First-principles data

rev-vdW-DF2 predicts that O in place of one Ru atom 2.3 Å below the Ru(10-11) surface (O relaxes off the site) (remark: metastable, as the impurity lies over 1 eV lower away from the site) has a height of O above the clean surface's top atoms of -1.23 Å, a displacement of O from the lattice site of 1.07 Å, a distance from O to the nearest Ru of 1.93 Å, a Bader charge of O of -0.80 e and a largest displacement of a host atom of 0.13 Å.
ωB97X-D3(BJ) gives gaseous GaFCl2⁺ (doublet, cation of: dichlorofluorogallium) a harmonic wavenumber (mode 1 of 6 in ascending order) of 112 cm-1, a harmonic wavenumber (mode 2 of 6 in ascending order) of 139 cm-1, a harmonic wavenumber (mode 3 of 6 in ascending order) of 181 cm-1, a harmonic wavenumber (mode 4 of 6 in ascending order) of 315 cm-1, a harmonic wavenumber (mode 5 of 6 in ascending order) of 432 cm-1 and a harmonic wavenumber (mode 6 of 6 in ascending order) of 814 cm-1.
r²SCAN+rVV10 predicts that monoclinic (P21/c) HfO2 with Gd on 3.12% of the cation sites and F on 1.56% of the anion sites (stress-free, one quasi-random Hf31GdO63F cell) has a density of 10.105 g/cm³ and an effective polar phonon frequency of 343 cm-1.
RPBE predicts that CrB-type NiB (remark: not checked against measurements) has a Fermi surface area summed over both spins of 27.1 Å⁻², a mean Fermi velocity of 5.16 ×10⁵ m/s and a density of states at the Fermi level of 0.294 states/(eV atom).
one-shot HSE06 on r²SCAN+rVV10 orbitals and geometries predicts that the 6-cation-layer free-standing (101̄0) slab of hexagonal wurtzite ZnO (P63mc) (nothing adsorbed on either face) (remark: not checked against measurements; the k-mesh can miss a band edge) has an ionisation energy (mean of both faces) of 7.00 eV, an electron affinity (mean of both faces) of 4.54 eV and a calculated band gap (counting any surface states) of 2.45 eV.
HSE predicts that ruthenium in an interstitial position in orthorhombic Ta₃N₅ (chemical potentials referenced to the elemental phases) (remark: a lower state may be missing; an unsure finite-size correction; a hybrid suits this metal reservoir poorly; not checked against measurements) has a formation energy with Fermi level at valence band top (charge +5) of -3.00 eV.
LAK ΔSCF on r²SCAN geometries predicts that an O atom (of a hydroxyl; neighbours Ga at 1.92 Å (which has 5 O), Zn at 2.00 Å (4 O); H at 0.995 Å; 1.0 Å from the defect) at interstitial H (charge +1; as a hydroxyl; nearest metals Ga at 2.3 Å, Zn at 2.5 Å, Zn at 2.9 Å, In at 3.0 Å and In at 3.1 Å) in amorphous 2:2:1 indium-gallium-zinc oxide (remark: a learned potential made the glass; without the cell's charged background, about 0.2 eV higher per unit of positive charge) has a core-level O 1s binding-energy shift (relative to its element's mean in the defect-free film) of 1.60 eV.
B3LYP-D4/C-PCM gives the fourth transition state in the aqueous cleavage of the Si-Ge bond of Si(GeH3)(OH)2-GeH3 (a cluster model of SiGe) by H2F3⁻ (3 further explicit waters, etchant at 1 mol/L, associative path; at this point: 5 H transfers) a Si-Ge distance (bond to the leaving group) of 4.121 Å and a magnitude of the imaginary frequency of 1238 cm-1.
LAK on r²SCAN geometries gives an In atom (neighbours O at 2.13, 2.17, 2.18, 2.19 and 2.24 Å; nearest metal Zn at 3.06 Å; 4.44 Å from the defect) at an O vacancy (charge +1; the missing O was bonded to 1 In and 3 Zn; nearest metals In at 1.9 Å, Zn at 2.0 Å, Zn at 2.1 Å, Zn at 2.3 Å and Zn at 3.4 Å) in amorphous In-Zn oxide (In:Zn = 1:3) (remark: not checked against measurements; a learned potential made the glass; it may ionize in a larger cell; the isotropic part lacks core polarization; this form is never the stable one in HSE06) an isotropic ¹¹⁵In hyperfine coupling of 59.4 MHz, a principal ¹¹⁵In hyperfine value (smallest in size) of 58.2 MHz, a principal ¹¹⁵In hyperfine value (middle in size) of 58.7 MHz and a principal ¹¹⁵In hyperfine value (largest in size) of 61.5 MHz.
r²SCAN predicts that the O-site N dopant in amorphous InGaZnO (In/Ga/Zn = 3/1/2) (where the removed O had bonds to Ga (1.85 Å), Zn (2.02 and 2.05 Å) and In (2.11 Å)) (remark: a learned potential made the glass; not checked against measurements, and a related check on crystals missed; one site in one model) has a reaction energy of filling the O vacancy (negative if favourable) (from ½N2, charge 0 when empty and -1 when filled, Fermi level at the conduction band minimum) of 1.01 eV and a reaction energy of filling the O vacancy (negative if favourable) (from ½N2, charge +2 when empty and -1 when filled, Fermi level at the conduction band minimum) of 1.80 eV.
GGA-PBEsol gives Cl-for-O substitution in a monoclinic ZrO₂(010) stack with TiN(001) electrodes on both sides and 5.5 extra O per nm² (site coordinated to 1 Ti and 2 Zr, 2.1 Å from the electrode's surface plane at interface 1, 9.2×10¹³ cm⁻²) (remark: one site in one model; only its sign was checked against measurements) a shift of the electron barrier (positive if the effective work function rises) of -0.06 eV.
GGA-PBEsol predicts that tetragonal P42/nmc Hf₀.₅Zr₀.₅O₂ with Y substituting 6.25% of the cation sites and charge-compensating vacancies on 1.56% of the O sites (coherent with the (001) plane of the polar phase at -3% biaxial strain, in its own most stable orientation, one SQS supercell (Hf₁₅Zr₁₅Y₂O₆₃)) (remark: not checked against measurements) has a shortest edge of the pseudocubic cell of 4.898 Å, a middle edge of the pseudocubic cell of 5.096 Å and a longest edge of the pseudocubic cell of 5.205 Å.